Computed values

At the DFT (r2SCAN) level, orthorhombic RhLaCa₂ in #63 shows a density of states within about 0.2 eV of the Fermi energy of 0.623 states/eV per atom.